When BaSrIn$_2$N$_2$ (#74) is calculated with r2SCAN, the density of states within about 0.4 eV of the Fermi level is 0.194 states/eV per atom, the highest zone-centre vibration of the computed cell is 592.8 cm⁻¹ and the energy of mixing from SrInN and BaInN in the P4/nmm structure is 18.65 meV/atom.
When RbLiCl$_2$ (#129) is calculated with PET-OMat-S (machine-learned potential), the lowest optical phonon at the zone centre (negative if imaginary) is 36.92 cm⁻¹.
We ran HSE06+BSE on tantala (#12) (-2% biaxial strain in the (100) plane) and found that its binding energy of the lowest direct exciton is 0.743 eV, its energy of the lowest bright exciton is 3.633 eV and its refractive index at 589 nm with excitons is 2.176. In the lab, unstrained Ta2O5 (phase not stated) shows a refractive index of 2.24 (single crystal, at 514.5 nm).
When CdZnOS (P4/nmm) is calculated with HSE06, the computed band gap is 0.00 eV.